Simulation summary

ωB97M-V//ωB97X-D3(BJ) predicts that the gas-phase dissociative electron attachment e⁻ + AgCl(C2H4) → Ag(C2H4) + Cl⁻ (remark: not checked against measurements) has a 0 K thermochemical limit for the reaction of 0.71 eV.
r2SCAN-D4//ωB97X-D3(BJ) predicts that the gas-phase ion-pair formation e⁻ + SnH3(NEt2) → SnH3⁻ + NEt2⁺ (rearranged) + e⁻ (remark: not checked against measurements) has a 0 K thermochemical limit for the reaction of 5.64 eV.